Calculated properties

Task: estimate the LDA on r²SCAN+rVV10 geometries result for a freestanding HfO₂ membrane with (111) faces and 5 cation layers, derived from the cubic Fm-3m polymorph (after adsorption of 1 HF per 44 Å² on each of the two surfaces) (remark: not checked against measurements).
Answer: energy of the crystal that it was cut from relative to the bulk monoclinic (P21/c) phase 166.0 meV per cation

Q: What does one-shot HSE06 on r²SCAN+rVV10 orbitals and geometries give for a Pbcn Hf₀.₅Zr₀.₅O₂ (111) slab in vacuum (5 cation layers) (4.9 × 5.7 × 5.2 Å indexing cell, Hf,Zr alternating planes, laterally relaxed, areas of the bulk-cut cell, bare) (remark: not checked against measurements)?
A: The energy of the crystal that it was cut from relative to the bulk monoclinic (P21/c) phase is 82.2 meV per cation.